Calculations on Sc₆Ga₂C (scandium gallium carbide) [Fm3̄m] with r2SCAN meta-GGA yield a G of 57 GPa and a Young's modulus (Y) of 139 GPa. With r2SCAN+rVV10, we obtain for F-43m ZnTe(110) on Pnma SrCaSi(100) an ideal work of separation of 1.23 J/m², a shortest film–substrate distance of 2.29 Å and an interface dipole of 2.41 eV.